DFT results

According to PET-OMat-S (machine-learned potential), NaIrS2 (P-3m1) has a Voigt–Reuss–Hill shear modulus of 37.07 GPa, an aggregate Young's modulus Y (VRH) of 94.84 GPa, a C<sub>11</sub> of 166.8 GPa, a C<sub>12</sub> of 55.17 GPa, a C<sub>13</sub> of 36.18 GPa and a C<sub>33</sub> of 90.61 GPa. At the GFN1-xTB (tight binding) level, Pd<sub>8</sub>Al (I4/mmm, tetragonal) shows a Voigt–Reuss–Hill shear modulus of 21.26 GPa, an aggregate Young's modulus Y (VRH) of 60.66 GPa, a C<sub>11</sub> of 176.8 GPa, a C<sub>12</sub> of 108.2 GPa, a C<sub>13</sub> of 131.1 GPa and a C<sub>33</sub> of 148.6 GPa. At the PET-MAD-S 1.6 (machine-learned potential) level, SrLi<sub>2</sub>Al<sub>3</sub> (P6/mmm, hexagonal) shows a Voigt–Reuss–Hill shear modulus of 33.19 GPa, an aggregate Young's modulus Y (VRH) of 78.11 GPa, a C<sub>11</sub> of 83.31 GPa, a C<sub>12</sub> of 23.10 GPa, a C<sub>13</sub> of 18.43 GPa and a C<sub>33</sub> of 76.58 GPa. At the MACE-MPA-0 (machine-learned potential) level, YNiInSi<sub>2</sub> (I-4m2, tetragonal) shows a Voigt–Reuss–Hill shear modulus of 29.75 GPa, an aggregate Young's modulus Y (VRH) of 81.26 GPa, a C<sub>11</sub> of 146.9 GPa, a C<sub>12</sub> of 82.86 GPa, a C<sub>13</sub> of 68.22 GPa and a C<sub>33</sub> of 174.7 GPa. At the PET-OMAD-S (machine-learned potential) level, In2AsSb (P-4m2) shows a Voigt–Reuss–Hill shear modulus of 21.52 GPa, an aggregate Young's modulus Y (VRH) of 55.72 GPa, a C<sub>11</sub> of 79.18 GPa, a C<sub>12</sub> of 19.83 GPa, a C<sub>13</sub> of 36.16 GPa and a C<sub>33</sub> of 64.22 GPa. At the SevenNet-0 (machine-learned potential) level, Sc2TiInO (P4/mmm) (remark: doubtful: it relaxed to a cell whose proportions differ from the given one's by over 8%) shows a Voigt–Reuss–Hill shear modulus of 35.15 GPa, an aggregate Young's modulus Y (VRH) of 94.11 GPa, a C<sub>11</sub> of 157.1 GPa, a C<sub>12</sub> of 55.52 GPa, a C<sub>13</sub> of 70.57 GPa and a C<sub>33</sub> of 170.2 GPa. According to PET-MAD-S 1.6 (machine-learned potential), LaYSeP (R3m, rhombohedral) has a Voigt–Reuss–Hill shear modulus of 39.44 GPa, an aggregate Young's modulus Y (VRH) of 99.81 GPa, a C<sub>11</sub> of 123.7 GPa, a C<sub>12</sub> of 36.98 GPa, a C<sub>13</sub> of 53.37 GPa and a C<sub>33</sub> of 103.5 GPa. According to PET-OMat-S (machine-learned potential), PtPdAgAl (P4mm, tetragonal) has a Voigt–Reuss–Hill shear modulus of 51.88 GPa, an aggregate Young's modulus Y (VRH) of 138.7 GPa, a C<sub>11</sub> of 225.3 GPa, a C<sub>12</sub> of 78.42 GPa, a C<sub>13</sub> of 119.3 GPa and a C<sub>33</sub> of 187.1 GPa. According to MACE-MPA-0+D3(BJ) (machine-learned potential), Ba3TiSe5 (I4/mcm) has a Voigt–Reuss–Hill shear modulus of 21.00 GPa, an aggregate Young's modulus Y (VRH) of 53.02 GPa, a C<sub>11</sub> of 55.32 GPa, a C<sub>12</sub> of 22.85 GPa, a C<sub>13</sub> of 30.03 GPa and a C<sub>33</sub> of 60.09 GPa. According to PET-OMAD-S+D3(BJ) (machine-learned potential), CuAlBr4 (I-4) has a Voigt–Reuss–Hill shear modulus of 10.57 GPa, an aggregate Young's modulus Y (VRH) of 26.63 GPa, a C<sub>11</sub> of 25.67 GPa, a C<sub>12</sub> of 10.90 GPa, a C<sub>13</sub> of 16.46 GPa and a C<sub>33</sub> of 31.27 GPa. According to PET-OMat-S (machine-learned potential), PtIn<sub>4</sub> (Pm-3m, cubic) has a Voigt–Reuss–Hill shear modulus of 8.97 GPa, an aggregate Young's modulus Y (VRH) of 25.30 GPa, a C<sub>11</sub> of 96.59 GPa, a C<sub>12</sub> of 21.75 GPa, a C<sub>44</sub> of 1.34 GPa and a Poisson's ratio from the Hill-averaged bulk and shear moduli of 0.410. At the PET-OMat-S (machine-learned potential) level, RbLaSSe (R3m, rhombohedral) shows a Voigt–Reuss–Hill shear modulus of 19.82 GPa, an aggregate Young's modulus Y (VRH) of 49.66 GPa, a C<sub>11</sub> of 67.32 GPa, a C<sub>12</sub> of 21.10 GPa, a C<sub>13</sub> of 18.71 GPa and a C<sub>33</sub> of 52.09 GPa. At the PET-OMAD-S (machine-learned potential) level, Ti<sub>2</sub>MoAl<sub>5</sub> (Pmmm, orthorhombic) shows a Voigt–Reuss–Hill shear modulus of 77.51 GPa, an aggregate Young's modulus Y (VRH) of 191.5 GPa, a Poisson's ratio from the Hill-averaged bulk and shear moduli of 0.235, an isotropic aggregate V<sub>P</sub> of 7.100 km s⁻¹, a v<sub>t</sub> (polycrystal) of 4.176 km s⁻¹ and a Debye temperature from elastic constants of 555.6 K. According to MACE-MPA-0 (machine-learned potential), Sr<sub>2</sub>MgIn<sub>3</sub> (Cm, monoclinic) has a Voigt–Reuss–Hill shear modulus of 18.62 GPa, an aggregate Young's modulus Y (VRH) of 46.09 GPa, a Poisson's ratio from the Hill-averaged bulk and shear moduli of 0.237, an isotropic aggregate V<sub>P</sub> of 3.300 km s⁻¹, a v<sub>t</sub> (polycrystal) of 1.937 km s⁻¹ and a Debye temperature from elastic constants of 205.0 K. According to MACE-MPA-0+D3(BJ) (machine-learned potential), Y2ScAlN4 (Pmmm) has a Voigt–Reuss–Hill shear modulus of 124.6 GPa, an aggregate Young's modulus Y (VRH) of 306.6 GPa, a Poisson's ratio from the Hill-averaged bulk and shear moduli of 0.230, an isotropic aggregate V<sub>P</sub> of 8.337 km s⁻¹, a v<sub>t</sub> (polycrystal) of 4.938 km s⁻¹ and a Debye temperature from elastic constants of 703.2 K. According to PET-OMAD-S (machine-learned potential), Sc3IrRh2Ga3 (P-62m) has a Voigt–Reuss–Hill shear modulus of 37.73 GPa, an aggregate Young's modulus Y (VRH) of 102.8 GPa, a C<sub>11</sub> of 202.6 GPa, a C<sub>12</sub> of 122.0 GPa, a C<sub>13</sub> of 111.8 GPa and a C<sub>33</sub> of 115.3 GPa. According to r²SCAN, Ca<sub>2</sub>Au<sub>2</sub>AsP (P3m1, trigonal) (remark: doubtful) has a Voigt–Reuss–Hill shear modulus of 35.99 GPa, an aggregate Young's modulus Y (VRH) of 92.77 GPa, a C<sub>11</sub> of 168.9 GPa, a C<sub>12</sub> of 87.87 GPa, a C<sub>13</sub> of 28.29 GPa and a C<sub>33</sub> of 90.46 GPa. According to GGA-PBEsol, Hg<sub>2</sub>Mg<sub>2</sub>Se<sub>3</sub>Te (P-4m2, tetragonal) has a Voigt–Reuss–Hill shear modulus of 14.11 GPa, an aggregate Young's modulus Y (VRH) of 38.41 GPa, a C<sub>11</sub> of 72.58 GPa, a C<sub>12</sub> of 30.51 GPa and a C<sub>13</sub> of 40.55 GPa. According to r²SCAN, MgCdS<sub>2</sub> (I-42d, tetragonal) has a Voigt–Reuss–Hill shear modulus of 19.21 GPa, an aggregate Young's modulus Y (VRH) of 52.11 GPa, a C<sub>11</sub> of 74.27 GPa, a C<sub>12</sub> of 53.58 GPa and a C<sub>13</sub> of 53.57 GPa. At the PET-OMAD-S (machine-learned potential) level, CaYAsS (R3m, rhombohedral) shows a Voigt–Reuss–Hill shear modulus of 42.77 GPa, an aggregate Young's modulus Y (VRH) of 105.4 GPa, a C<sub>11</sub> of 120.5 GPa, a C<sub>12</sub> of 36.10 GPa, a C<sub>13</sub> of 41.58 GPa and a C<sub>33</sub> of 110.6 GPa. According to GGA-PBEsol, NaLi<sub>2</sub>As (R3m, rhombohedral) has a Voigt–Reuss–Hill shear modulus of 17.08 GPa, an aggregate Young's modulus Y (VRH) of 40.88 GPa, a C<sub>11</sub> of 78.28 GPa, a C<sub>12</sub> of 13.75 GPa and a C<sub>13</sub> of 1.92 GPa. According to PET-OMat-S+D3(BJ) (machine-learned potential), Ga<sub>4</sub>AlAs<sub>3</sub>N<sub>2</sub> (C2, monoclinic) has a Voigt–Reuss–Hill shear modulus of 59.00 GPa, an aggregate Young's modulus Y (VRH) of 147.1 GPa, a highest Gamma-point phonon wavenumber of the calculated cell of 590.8 cm^-1, an alloy formation enthalpy from the I-4 parent compounds Ga<sub>4</sub>AlN<sub>5</sub> and Ga<sub>4</sub>AlAs<sub>5</sub> of 145.7 meV per atom, a Poisson's ratio from the Hill-averaged bulk and shear moduli of 0.246 and an isotropic aggregate V<sub>P</sub> of 5.705 km s⁻¹. At the EAM (force field) level, Pt<sub>3</sub>Au<sub>2</sub>Cu (P-3m1, trigonal) shows a Voigt–Reuss–Hill shear modulus of 40.13 GPa, an aggregate Young's modulus Y (VRH) of 113.0 GPa, a C<sub>11</sub> of 305.8 GPa, a C<sub>12</sub> of 196.0 GPa, a C<sub>13</sub> of 168.2 GPa and a C<sub>33</sub> of 218.4 GPa. At the MACE-MPA-0 (machine-learned potential) level, BeHgGe<sub>2</sub>P<sub>4</sub> (I-4, tetragonal) shows a Voigt–Reuss–Hill shear modulus of 31.92 GPa, an aggregate Young's modulus Y (VRH) of 83.62 GPa, a C<sub>11</sub> of 97.50 GPa, a C<sub>12</sub> of 57.56 GPa, a C<sub>13</sub> of 60.27 GPa and a C<sub>33</sub> of 109.8 GPa. At the MACE-MPA-0 (machine-learned potential) level, YTi<sub>2</sub>Al<sub>6</sub> (P6/mmm, hexagonal) shows a Voigt–Reuss–Hill shear modulus of 60.49 GPa, an aggregate Young's modulus Y (VRH) of 146.9 GPa, a C<sub>11</sub> of 162.4 GPa, a C<sub>12</sub> of 39.83 GPa, a C<sub>13</sub> of 56.97 GPa and a C<sub>33</sub> of 137.9 GPa. According to GGA-PBEsol, In<sub>5</sub>N<sub>2</sub>As<sub>3</sub> (I-4m2, tetragonal) has a Voigt–Reuss–Hill shear modulus of 29.78 GPa, an aggregate Young's modulus Y (VRH) of 79.18 GPa, a C<sub>11</sub> of 127.3 GPa, a C<sub>12</sub> of 52.71 GPa, a C<sub>13</sub> of 63.74 GPa and a C<sub>33</sub> of 89.25 GPa. According to PET-MAD-S 1.6 (machine-learned potential), CdIn<sub>2</sub>SiO<sub>6</sub> (R-3, rhombohedral) has a Voigt–Reuss–Hill shear modulus of 77.98 GPa, an aggregate Young's modulus Y (VRH) of 202.1 GPa, a C<sub>11</sub> of 327.6 GPa, a C<sub>12</sub> of 145.9 GPa, a C<sub>13</sub> of 72.69 GPa and a C<sub>33</sub> of 271.2 GPa. At the MACE-MPA-0 (machine-learned potential) level, MgHg4Se5 (I-4) shows a Voigt–Reuss–Hill shear modulus of 13.44 GPa, an aggregate Young's modulus Y (VRH) of 36.18 GPa, a C<sub>11</sub> of 53.16 GPa, a C<sub>12</sub> of 29.31 GPa, a C<sub>13</sub> of 34.39 GPa and a C<sub>33</sub> of 48.76 GPa. At the MACE-MPA-0 (machine-learned potential) level, InGaSe<sub>3</sub> (Cc, monoclinic) shows a Voigt–Reuss–Hill shear modulus of 14.40 GPa, an aggregate Young's modulus Y (VRH) of 36.26 GPa, a Poisson's ratio from the Hill-averaged bulk and shear moduli of 0.259, an isotropic aggregate V<sub>P</sub> of 3.018 km s⁻¹, a v<sub>t</sub> (polycrystal) of 1.721 km s⁻¹ and a Debye temperature from elastic constants of 185.8 K. At the PET-MAD-S 1.6 (machine-learned potential) level, FrCsAgGaF<sub>6</sub> (F-43m, cubic) shows a Voigt–Reuss–Hill shear modulus of 16.78 GPa, an aggregate Young's modulus Y (VRH) of 45.08 GPa, a highest Gamma-point phonon wavenumber of the calculated cell of 487.9 cm^-1, an alloy formation enthalpy from the Fm-3m parent compounds Fr<sub>2</sub>AgGaF<sub>6</sub> and Cs<sub>2</sub>AgGaF<sub>6</sub> of -9.580 meV per atom, a Poisson's ratio from the Hill-averaged bulk and shear moduli of 0.344 and an isotropic aggregate V<sub>P</sub> of 3.390 km s⁻¹. According to HSE06+D3(BJ), HfZrS<sub>2</sub>Te<sub>2</sub> (Cm, monoclinic) has a Voigt–Reuss–Hill shear modulus of 27.01 GPa, an aggregate Young's modulus Y (VRH) of 65.48 GPa and a Poisson's ratio from the Hill-averaged bulk and shear moduli of 0.212. At the r²SCAN level, Al2BAs3 (I-4m2) shows a Voigt–Reuss–Hill shear modulus of 56.24 GPa, an aggregate Young's modulus Y (VRH) of 139.3 GPa, a C<sub>11</sub> of 168.7 GPa, a C<sub>12</sub> of 28.61 GPa and a C<sub>13</sub> of 60.33 GPa.